DFT results

orthorhombic lead(II) zirconate in Pbam, No. 55, substitutional H on the O site (HO), at the 4g Wyckoff position with 2 Zr and 1 Pb nearest neighbors averaging 2.21 Å, chemical potentials fixed at their pure-element values by rev-vdW-DF2 with HSE06 band edges (remark: not checked against measurements) → ΔHf (EF = E_VBM + Eg/2) 3.69 eV, lowest-formation-energy charge state at midgap 1 e